Computed values

HSE06 gives the (001) surface of Zn2ZrF8 (C2/m) (4.3 Å film) a calculated band gap of 7.13 eV. r2SCAN predicts that Hf2Fe2Cu (C2/c) has a calculated band gap of 0.00 eV. r2SCAN predicts that the (001) surface of HfSnO4 (P2/c) (10.5 Å film) has a calculated band gap of 3.00 eV. HSE06 gives Co2PtNi2Al5(110) (P4/mmm) (film 8.0 angstroms in thickness) a calculated band gap of 0.00 eV. PBEsol predicts that NaAuI3(010) (C2/m) (film 8.1 angstroms in thickness) has a calculated band gap of 1.03 eV. HSEsol predicts that the (100) surface of BaMgBiH (P4/nmm) (9.4 Å film) has a calculated band gap of 1.54 eV. AM05 predicts that La3Pt2NiIn3 (P-62m) has a calculated band gap of 0.00 eV. HSE06 gives BaLaPSe (R3m) a calculated band gap of 1.45 eV.